Simulation summary

1. lone Co adatom on stepped Cu(111) at the B step (triangular microfacet): RPBE (remark: the same calculation in r2SCAN+rVV10 missed its lab check on metal adatoms) adsorption energy at the step's foot, from the free atom (negative if bound) -3.022 eV